ScIn3Se4Te2 in Cm was studied in r2SCAN+D3(BJ), where its ρ_calc equals 5.450 g/cm³, its average nearest-neighbor distance equals 2.660 angstrom, its lattice parameter along the a axis equals 19.94 angstrom, its unit-cell edge length b equals 4.113 angstrom, its unit-cell edge length c equals 7.175 angstrom and its β (conventional cell) equals 95.96 deg.